Computed values

crystal & system & method & remark & result \\
\hline
clean Ru(0001) surface & reaction CoCp2 → C10H9Co* + H* (by C-H scission; CoCp2 = bis(cyclopentadienyl)cobalt) at a full inhibitor layer of (dimethylamino)trimethylsilane (bound by SiMe3(NMe2) → SiC5H14N* + ½ H2; 1.9 per nm²), less one molecule per cell,, 1.57 nm² cell & r2SCAN+rVV10 & an unconfirmed saddle & Bader charge of the reacting Ru atom at the transition state 0.06 e; Bader charge of the reacting C atom at the transition state -0.28 e; Bader charge of the reacting H atom at the transition state -0.02 e \\
amorphous MoO3 with 4.1 OH per nm² (a model of molybdenum's native oxide), carrying the product of Ru(chd)(CO)3 → Ru(chd)(CO)2* + CO & reaction Ru(chd)(CO)2* + H2 → RuH(CO)2(chd·H)*, 1.46 nm² cell & r2SCAN+rVV10 & its electronic state is in doubt; one patch of a glass that a learned potential made; the precursor's own reaction is doubtful & Bader charge of the reacting Ru atom at the transition state 0.79 e; Bader charge of the reacting C atom at the transition state -0.10 e \\
clean Cu(111) surface & reaction Ru(chd)(CO)3 → Ru(chd)(CO)2* + CO* (Ru(chd)(CO)3 = tricarbonyl(1,3-cyclohexadiene)ruthenium) at a full inhibitor layer of acetylacetone (enol) (bound by Hacac → C5H7O2* + ½ H2; 2.7 per nm²), less one molecule per cell,, 1.48 nm² cell & r2SCAN+rVV10 & the inhibitors move aside, over an unknown barrier & Bader charge of the reacting Ru atom at the transition state 0.67 e; Bader charge of the reacting C atom at the transition state 0.69 e \\
amorphous WO3 with 4.1 OH per nm² (a model of tungsten's native oxide), carrying the product of O-H* + Ru(acac)2(CO)2 → O-Ru(acac)(CO)2* + Hacac & reaction Ru(acac)(CO)2* + H2 → RuH(CO)2* + Hacac, 1.46 nm² cell & r2SCAN+rVV10 & one patch of a glass that a learned potential made; the precursor's own reaction is doubtful & Bader charge of the reacting Ru atom at the transition state 1.21 e \\
disordered RuO2 layer on Ru(0001), with 3.8 OH per nm² (a model of ruthenium's native oxide) & reaction Mo(NtBu)2(NMe2)2 → Mo(NtBu)2(NMe2)* + NMe2* (Mo(NtBu)2(NMe2)2 = bis(tert-butylimido)bis(dimethylamido)molybdenum), 1.57 nm² cell & r2SCAN+rVV10 & one patch of a glass that a learned potential made & Bader charge of the reacting Ru atom at the transition state 1.47 e; Bader charge of the reacting Mo atom at the transition state 2.22 e; Bader charge of the reacting N atom at the transition state -1.02 e \\